DFT results

Task: estimate the HSE06 result for niobium monoxide (NbO) in #221 ((110) plane strained biaxially by +2%).
Answer: density of states within about 0.2 eV of the Fermi level 0.235 states/eV per atom, energy relative to the unstrained cell 15.77 meV/atom and mean in-plane stress, positive in tension 10.00 GPa

Task: estimate the HSE06 result for Cd4Bi2O in #139.
Answer: lowest optical phonon at the zone centre (negative if imaginary) -41.22 cm⁻¹

Task: estimate the PBEsol result for CsLaS2 in #160.
Answer: mean electronic relative permittivity 4.975, long-wavelength refractive index (mean over directions) 2.231 and birefringence (extraordinary less ordinary index) -0.159

Q: What does r2SCAN give for Zr2AgAl2 in P4/mbm?
A: The volume is 19.1 Å³/atom.

Q: What does HSE06 give for LuScIn2N4 in #139 (8 GPa)?
A: The lowest optical phonon at the zone centre (negative if imaginary) is 126.8 cm⁻¹.

Q: What does PBEsol give for NiIn2 in #123?
A: The elastic Debye temperature is 278.9 K.

Task: estimate the rMS-RPBEl result for Ba2Cd6BiSb in #38 (remark: doubtful: it includes the strain energy of another functional's geometry).
Answer: formation energy -0.44 eV/atom

Q: What does r2SCAN give for Heusler TiCu2Al ((001) plane strained biaxially by -0.8%)?
A: The density of states within about 0.2 eV of the Fermi level is 0.396 states/eV per atom, the mean Fermi velocity is 5.317 10⁵ m/s, the energy relative to the unstrained cell is 0.467 meV/atom and the mean in-plane stress, positive in tension is -0.930 GPa.

Task: estimate the rev-vdW-DF2 result for Ca2MgS3 in #71.
Answer: volume 21.1 Å³/atom

Task: estimate the SevenNet-l3i5 (machine-learned potential) result for CuIn3Sb2S2 in P-4m2.
Answer: volume 28.5 Å³/atom

Q: What does r2SCAN give for B27-titanium monoboride?
A: The elastic Debye temperature is 984.2 K.
As measured, it has a Debye temperature of 662 K (calorimetric, traces of TiB2, low-temperature specific heat).

Q: What does r2SCAN give for InGaPSb in Pm?
A: The volume is 27.1 Å³/atom.